Simulation summary

With r2SCAN, we obtain for Ca₂Ir₃AgSn₄ in P4̄m2 a free-carrier plasma energy without interband screening of 3.99 eV, a minimum unscreened ħω_p over polarizations of 2.91 eV, a lowest plasmon energy ħω_pl of 13.72 eV, a −ε′/ε″ (633 nm) of 0.78, an absorptance averaged over the solar spectrum in the opaque limit of 36 % and a visible light transmittance of a 10 nm film of 40 %.

With r2SCAN, we obtain for CaMg₃Ag in Cmmm a ΔH_f of -0.16 eV atom⁻¹.

Calculations on CaLaPt2As2 in P-3m1 with r2SCAN yield a distance between the nearest platinum and arsenic atoms of 2.48 Å, a distance between the nearest calcium and platinum atoms of 3.19 Å and a distance between the nearest lanthanum and arsenic atoms of 3.23 Å.

Calculations on Ag6Si2O7 in P2/c with r2SCAN yield an effective hole mass parallel to b of 2.6 m0, an effective mass of holes at an angle of 15° to [101̄] of 6.6 m0 and an effective mass of holes at an angle of 3° to [101] of 9.7 m0.

Calculations on ordered Pd₃Ga₀.₅Al₀.₅ in Cmmm with r2SCAN yield a ⟨ε_2^inter⟩ (800–2500 nm) of 37.

Calculations on KSbTeO₆ in P312 with r2SCAN yield a calculated electronic band gap of 3.50 eV.

With r2SCAN+rVV10, we obtain for Ba₂MgAu in R3m an elastic constant C11 of 28.3 GPa, an elastic constant C12 of 22.3 GPa, an elastic constant C13 of 8.8 GPa, an elastic constant C33 of 17.6 GPa, an elastic constant C44 of 5.3 GPa and an elastic constant C14 of 1.7 GPa.

With r2SCAN, we obtain for Fe₇RhN₂ in Fm3̄m a distance between the nearest iron and nitrogen atoms of 1.91 Å, a closest Fe–Fe contact distance of 2.70 Å and a distance between the nearest iron and rhodium atoms of 2.70 Å.

With r2SCAN, we obtain for MgNbRu₂ in P4/mmm a reflectance at a wavelength of 450 nm of 56 %, a reflectance at a wavelength of 550 nm of 55 %, a reflectance at a wavelength of 633 nm of 53 % and a reflectance at a wavelength of 650 nm of 53 %.

With r2SCAN, we obtain for Sr2ZnGe2O7 in P-421m a dE_g/dP of 34.5 meV/GPa, a calculated derivative of the band gap with respect to ln V of -2.98 eV, a calculated V(∂E_g^dir/∂V) of -1.32 eV and a bulk modulus (K) of 86.5 GPa.

Calculations on SrBeAsH in P3m1 with r2SCAN yield a calculated electronic band gap of 1.88 eV.

Calculations on MnScInSe₃ in P2₁/m with r2SCAN+rVV10 shifted to the HSE06 gap yield a calculated energy difference ΔE (absorption onset minus band gap) of 0.72 eV, a lowest photon energy with direct absorption coefficient α_dir ≥ 10 μm⁻¹ of 2.47 eV, a direct optical absorption coefficient α at λ = 589 nm of 1.4 per μm and a theoretical maximum power conversion efficiency of a 0.5 μm thick solar cell from direct absorption of 12.8 %.

With r2SCAN, we obtain for Au₂SiSb in R3̄m a bare plasma frequency ω_pl of 8.49 eV, a root mean square (RMS) electron velocity on the Fermi surface of 12.4 ×10⁵ m/s, a ρλ of 8.71 ×10⁻¹⁶ Ω m², a smallest intraband plasma frequency of 7.73 eV, a max. plasma freq. of 8.85 eV and a product of bulk resistivity and mean free path (ρ_0λ) along the optimal axis of 8.11 ×10⁻¹⁶ Ω m².

Calculations on La₃IrC₄ in C2/m with r2SCAN yield an avg. Bader charge (La) of 1.51 e, an avg. Bader charge (Ir) of -0.67 e and an avg. Bader charge (C) of -0.97 e.

With r2SCAN, we obtain for Ca₃Ni₄Ga₂ in C2/m a density of states at the Fermi energy of 0.54 per eV per atom.

Calculations on Mn2Si2O7 in Cmcm with r2SCAN+U yield an elastic constant C11 of 294 GPa, an elastic constant C12 of 83.2 GPa, an elastic constant C13 of 65.7 GPa, an elastic constant C22 of 115 GPa, an elastic constant C23 of 31.4 GPa and an elastic constant C33 of 200 GPa.